Calculations on the reaction [C2H3O2]* + Ru(EtCp)2 → EtCp* + [C2H3O2]Ru(EtCp)* (Ru(EtCp)2 = bis(ethylcyclopentadienyl)ruthenium) at a full inhibitor layer of acetic acid (bound by AcOH + OH* → C2H3O2* + H2O; 5.4 per nm²) on a-Al₂O₃ with a surface OH coverage of 7.2 per nm² (cell footprint 1.11 nm², gas pressure set to 10 Pa) with transition-state theory on optB88-vdW//r²SCAN+rVV10 (remark: not checked against measurements; crowded by its periodic images; from a constrained structure, not a true saddle; one patch of a glass that a learned potential made; the reference layer relaxed to a lower form; the slab has a lower form; with estimated vibrations) yield an Arrhenius activation energy at 250 °C, relative to the adsorbed state of 5.08 eV and a log10(k/s⁻¹) from the adsorbed state at 250 °C of -37.1.
With transition-state theory on r²SCAN+rVV10, we obtain for the reaction [C4H7O2]* + Mo(CO)6 → [C4H7O2]Mo(CO)5* + CO at a full inhibitor layer of butanoic acid (bound by nPrCOOH + OH* → C4H7O2* + H2O; 3.4 per nm²) on a-SiO₂ with a surface OH coverage of 4.1 per nm² (cell footprint 1.45 nm², gas pressure set to 10 Pa) (remark: not checked against measurements; an unconfirmed saddle; one patch of a glass that a learned potential made; the slab has a lower form; with estimated vibrations) an Arrhenius activation energy at 250 °C, relative to the adsorbed state of 0.96 eV, a base-10 logarithm of the Arrhenius A factor for reaction from the adsorbed precursor state in s⁻¹ at 250 °C of 12.8, a log10(k/s⁻¹) from the adsorbed state at 250 °C of 3.6, a common logarithm of the rate coefficient for the reverse process (per second) at 250 °C of 11.3 and a log10 γ (γ = reaction probability per collision) at 250 °C of -8.7.
Calculations on the reaction O-H* + HfCl4 → O-HfCl3* + HCl at a full inhibitor layer of ethanol (bound by EtOH + OH* → C2H5O* + H2O; 4.5 per nm²), less one molecule per cell, on hydroxylated (1̄11) surface of monoclinic ZrO₂, with 4.5 bridging OH groups per nm² (cell footprint 1.33 nm², gas pressure set to 10 Pa) with transition-state theory on ωB97M-V//r²SCAN+rVV10 (remark: not checked against measurements; from a constrained structure, not a true saddle; the true top may be higher; with estimated vibrations) yield an Arrhenius activation energy at 250 °C, relative to the adsorbed state of 0.93 eV, a log10(k/s⁻¹) from the adsorbed state at 250 °C of 4.2 and a log10 γ (γ = reaction probability per collision) at 250 °C of 0.0.
Calculations on the reaction MoOF4 → MoOF3* + F* at a full inhibitor layer of acetic acid (bound by AcOH → C2H3O2* + ½ H2; 7.4 per nm²) on bare W(110) (1.48 nm² cell, gas at 10 Pa) with transition-state theory on r²SCAN+rVV10 (remark: not checked against measurements; an unconfirmed saddle; each molecule is taken to wait as the bound ion; its electronic state is in doubt; the adsorbed precursor is ionized, so this holds only at about one per cell; the inhibitors move aside, over an unknown barrier; the top may be a constrained point on the way into the layer; with estimated vibrations) yield an Arrhenius activation energy at 400 °C, relative to the adsorbed state of 1.99 eV, a base-10 logarithm of the Arrhenius A factor for reaction from the adsorbed precursor state in s⁻¹ at 400 °C of 10.6, a log10(k/s⁻¹) from the adsorbed state at 400 °C of -4.3 and a log10 of the forward turnover frequency in s⁻¹ at 400 °C, neglecting the reverse reaction of -5.9.